First-principles data

## an Al vacancy near the interface of SiO2 on the polar faces of Al0.25Ga0.75N, 3.9 Å into the Al0.25Ga0.75N from interface 2, the N face, (000-1), of Al0.25Ga0.75N against SiO2, at a site bonded to 4 N
HSE06 results
remark: one site in one model; not converged with the cell's size; this method missed its lab check
effective correlation energy U (charge -1): -0.09 eV

## 4H-SiC (P63mc), B on Si's site next to Mg on Si's site, 4H polytype, charge -1, spin 1, on the quasi-cubic site of Si and the quasi-cubic site of Si, about C1 symmetry, nucleus: B with 4 C at 1.67 to 1.78 Å, part of the defect, 1.67 Å from the atom with the most spin
HSE06 results
remark: the ground state is unsure
net spin on the atom (in its Voronoi cell): -0.002 electrons
net s spin on the atom (in its PAW sphere): -0.004 electrons
net p spin on the atom (in its PAW sphere): -0.005 electrons

## Rh (No. 225), atomic carbon adsorbed on the (111) surface, unreconstructed, with the B step (close-packed, with a triangular microfacet), on the vicinal (332) surface with terraces 12.3 Å wide, one C per 8.0 Å of step, with C at the step, bonded to 1 Rh of the step's edge, 1 Rh of the terrace and 2 Rh of the step's foot
PBEsol results
remark: converged only to about 0.04 eV
change in the work function from the clean surface's: 0.14 eV

## β-Si$_3$N$_4$ (No. 176), $\mathrm{Ir_{i}}$ defect, charge -3
r²SCAN results
Bader charge of N (one atom 5.1 Å from the defect's centre): -2.31 e

## the reaction CH3* → CH2* + H* on Al/Ir-terminated IrAl(110) precovered with 7.8 CH3 per nm², 1.02 nm² cell
optB88-vdW//rev-vdW-DF2 results
remark: the same calculation in rev-vdW-DF2 missed its lab check on clean surfaces' barriers
activation barrier from the adsorbed reactant: 0.73 eV
reverse activation barrier from the separately adsorbed products: 0.93 eV
energy of the transition state less that on the clean surface, both relative to the gas: 1.29 eV

## bare Al(111) slab, surface Al atom (bonded to 9 Al, and to Al of the adsorbate; level with the adsorbate-free surface's top heavy atom; one of 3 alike) beside the adsorbed product of the step AlMe2* → AlMe* + Me* (earlier: AlMe3 monomer dissociates at its bond to Me), coverage 0.91 per nm²
r2SCAN ΔSCF on r2SCAN+rVV10 geometries results
remark: its lab check passed, but had no case like this; the product may have lower forms
core-level Al 2p3/2 binding energy (from the Fermi level, calibrated to one measured line): 72.42 eV
core-level Al 2p3/2 binding-energy shift (relative to the substrate's own line): -0.23 eV
initial-state part of the Al 2p3/2 shift (relative to the substrate's own line): -0.22 eV
final-state (screening) part of the Al 2p3/2 shift (relative to the substrate's own line): -0.01 eV

## amorphous Al2O3 between W(110) electrodes with 6.2 more O per nm², O atom (bonded to 1 Al at 1.84 Å and 3 W at 2.10 to 2.21 Å; 3.3 Å from the defect's centre; 1.3 Å outside the electrode's outer plane) at an O vacancy (1.4 Å outside the electrode's outer plane) in a stack
r2SCAN ΔSCF results
remark: atoms' shifts narrowly missed their lab check; one small model of the interface; the stack has a lower, rebuilt form; the oxide's binding energies are probably too high
core-level O 1s binding energy (from the Fermi level, calibrated to one measured line): 531.45 eV

## cleavage of the Ga–P bond by HF in water for the Ga(OH)$_2$(H$_2$O)-PH$_2$ cluster model of GaP, 3 further explicit waters, etchant at 1 mol/L, an alternative to the lowest path found, a path on which the metal first binds the new group
PBE0-D3(BJ)/SMD//B3LYP-D4 results
remark: this method missed its lab check; the metal has fewer neighbors than in many solids, so may react far more easily than its film; the metal may hold too few waters; ωB97M-V's barriers on metals are below measured ones
Gibbs energy barrier at 25 °C (largest rise from the reactants or any minimum reached first): 63.9 kJ/mol

## Al1 Sb1 (No. 216), Al recoil, bonded to 4 Sb, 144-atom cell at 0 K, kicked along [-1 0.15 0.55], 46° from pointing at a bonded neighbour, on a line that passes 1.2 Å from the Sb atom 5.0 Å ahead, one trajectory after a recoil of 20.6 eV
r2SCAN molecular dynamics results
potential energy over the perfect crystal's (at 404.51 fs): 13.96 eV
potential energy over the perfect crystal's (at 607.51 fs): 12.27 eV
potential energy over the perfect crystal's (at 911.2 fs): 11.25 eV
potential energy over the perfect crystal's (at 1369.18 fs): 8.68 eV

## the reaction SiCl3N(CH3)2* → N(CH3)2* + SiCl3* on Si-terminated HfSi(210) (axes b < c < a)
RPBE//rev-vdW-DF2 results
remark: only an estimate, as no saddle converged; further bonds break past the saddle; the reactant is unbound in this method, so this means little
activation barrier from the adsorbed reactant: 0.32 eV

## reaction Co(tmeda)Cl2* → Co(CH3N(CH2)CH2CH2N(CH3)CH3)Cl2* + H* on Co/Si-terminated CoSi(100) precovered with 2.6 N(CH3)2 per nm², 1.56 nm² cell, tmeda: tetramethylethylenediamine
optB88-vdW//rev-vdW-DF2 results
remark: the same calculation in rev-vdW-DF2 missed its lab check on clean surfaces' barriers; the barrier may be far too high, as the path may not begin at the reactant's lowest pose; the clean surface was searched harder than the layer; it binds differently on the clean surface
energy of the transition state less that on the clean surface, both relative to the gas: 1.74 eV

## bare GaAs(110), band of the rock of CH3 bonded to Si (mixed with the antisymmetric Si-C stretch of CH3 bonded to Si; the 3rd highest in wavenumber of 3 such; 3 modes per cell) at the reacting site after the step SiMe3(NMe2) → SiMe3* + NMe2*, 1.4 nm² cell
r2SCAN+rVV10 results
remark: not checked against measurements; the product may have lower forms
infrared intensity (per cell, field normal to the surface): 0.4 km/mol